Computed values

Pd7SnSb2 (space group No. 11) by r2SCAN meta-GGA → net magnetization 0.00 μ_B/atom
La2Ir (space group I4/m) by r2SCAN meta-GGA → net magnetization 0.00 μ_B/atom
CuSn2Sb3 (space group No. 156) by r2SCAN+rVV10 → net magnetization 0.00 μ_B/atom
ZnRu4O10 (space group No. 136) by r2SCAN meta-GGA → net magnetization 0.00 μ_B/atom
La2Y3Ru2 (space group No. 12) by r2SCAN meta-GGA → net magnetization 0.00 μ_B/atom
Li2PbI4 (space group No. 65) by r2SCAN+rVV10 → net magnetization 0.00 μ_B/atom
ScZr4N6 (space group No. 12) by r2SCAN meta-GGA → net magnetization 0.00 μ_B/atom
CaPd4P3 (space group No. 123) by r2SCAN meta-GGA → net magnetization 0.00 μ_B/atom
Cs2BaNb2O7 (space group No. 42) by r2SCAN meta-GGA → net magnetization 0.00 μ_B/atom
Mg3Ir5Si2 (space group No. 127) by r2SCAN meta-GGA → net magnetization 0.00 μ_B/atom
Ba4GaSbO8 (space group Cmmm) by r2SCAN meta-GGA → net magnetization 0.00 μ_B/atom
Mg4Sb2O9 (space group P-3c1) by r2SCAN+rVV10 → net magnetization 0.00 μ_B/atom
Ba7SrTi8O24 (space group No. 107) by HSE06 hybrid DFT → net magnetization 0.00 μ_B/atom
Zn2SiO4-III (space group No. 62) by r2SCAN+rVV10 → net magnetization 0.00 μ_B/atom
Hf7Sn8TcF48 (space group No. 225) by r2SCAN0 (remark: the magnetic order is undecided) → net magnetization 0.05 μ_B/atom
WGeAs (space group No. 12) by DFT-LDA → net magnetization 0.00 μ_B/atom
Ba2Pt (space group No. 166) by r2SCAN+rVV10 → net magnetization 0.00 μ_B/atom
Ti15GeS32 (space group No. 166) by r2SCANh → net magnetization 0.00 μ_B/atom
CuMg2AlSe4 (space group No. 82) by r2SCAN+rVV10 → net magnetization 0.00 μ_B/atom
Ca4Zr4SnGe7O28 (space group No. 1) by r2SCAN meta-GGA → net magnetization 0.00 μ_B/atom
MnGe2Se4 (space group No. 11) by r2SCAN+rVV10 → net magnetization 0.00 μ_B/atom
PbZrO3 (space group No. 55) by HSE06 hybrid DFT → net magnetization 0.00 μ_B/atom
ZrNi2Si2 (space group I4/mmm) by DFT (PBEsol) → net magnetization 0.00 μ_B/atom
verneite (Na2Ca3Al2F14) by r2SCAN+rVV10 → net magnetization 0.00 μ_B/atom
Bi8CrSb3S16Br4 (space group No. 12) by r2SCAN+rVV10 → net magnetization 0.00 μ_B/atom
Sr3MoO6 (space group No. 148) by r2SCAN+rVV10 → net magnetization 0.00 μ_B/atom
Ti3VMo (space group C2/m) by r2SCAN meta-GGA → net magnetization 0.00 μ_B/atom
TlTaO3 (space group No. 12) by HSE06 hybrid DFT → net magnetization 0.00 μ_B/atom
Ti3Cu4 (space group I4/mmm) by r2SCAN meta-GGA (remark: the magnetic order is undecided) → net magnetization 0.00 μ_B/atom
AlGeP (space group No. 156) by r2SCAN meta-GGA → net magnetization 0.00 μ_B/atom
AgGa5S8 (space group F-43m) by r2SCAN meta-GGA → net magnetization 0.00 μ_B/atom
HfTaBe4 (space group No. 191) by r2SCAN meta-GGA → net magnetization 0.00 μ_B/atom